* CsMgAsO₄ (space group R3̄): HSE06 hybrid DFT computed minimum direct band gap 5.71 eV, computed E_g (with SOC) 5.62 eV
* C10H10F6N2O4 (space group P21/c): HSE06 hybrid DFT computed minimum direct band gap 5.75 eV, computed E_g (with SOC) 5.73 eV
* Na7O2I3 (space group I4/mmm): HSE06 hybrid DFT computed minimum direct band gap 3.56 eV, computed E_g (with SOC) 3.50 eV, computed E_g^dir (with SOC) 3.50 eV
* lanthanum carbonate fluoride (space group P6̄2m): GW (G₀W₀@r2SCAN) computed minimum direct band gap 8.77 eV, quasiparticle residue at the top of the valence band 0.79, Z(CBM) 0.83, computed E_g (with SOC) 8.23 eV, computed E_g^dir (with SOC) 8.69 eV
* K₂PCl₅ (space group I4mm): r2SCAN+rVV10 computed minimum direct band gap 3.36 eV
* cupric selenate (space group C222₁): HSE06 hybrid DFT computed minimum direct band gap 3.88 eV
* RaRh₂O₆ (space group P3̄1m): HSE06 hybrid DFT computed minimum direct band gap 1.50 eV
* RbHTe (space group Amm2): HSE06 hybrid DFT computed minimum direct band gap 1.66 eV, computed E_g (with SOC) 0.92 eV, computed E_g^dir (with SOC) 1.45 eV